DFT results

| Crystal | Space group | Case | Theory | Lowest optical phonon at the zone centre (negative if imaginary) [cm⁻¹] |
|---|---|---|---|---|
| L10 FePt | P4/mmm | +1% biaxial strain in the (001) plane | DFT-PBEsol | 167.3 |